ordered Sn0.5Si0.5O2 in Pmma / MACE-MPA-0 (machine-learned potential) / energy relative to the F-43m order 13.18 meV/atom
MgZrRuRh in P-43m / BEEF-vdW (remark: doubtful: it includes the strain energy of another functional's geometry) / energy relative to the F-43m order 1.806 meV/atom